Calculated properties

formula  case  theory  remark  N 1s binding energy (referenced to the vacuum level of the adsorbate-free surface, calibrated to one measured line) [eV]  N 1s chemical shift referenced to the substrate's own N 1s line [eV]
β-Si₃N₄ (0001) surface without adsorbates  surface N atom (bonded to 2 Si, and to Al of the adsorbate; 0.3 Å below the adsorbate-free surface's top heavy atom) beside intact adsorbed AlMe2Cl, adsorbed at an areal density of 0.67/nm²  HSE06 ΔSCF on r2SCAN+rVV10 geometries  its lab check passed, but had no case like this; the surface is metastable, as it has a lower form; at best metastable, as a reacted form is lower  403.05  0.39